* In2Al2AsSb3 in P3m1: MACE-MPA-0 (machine-learned potential) V/N 31 Å^3/atom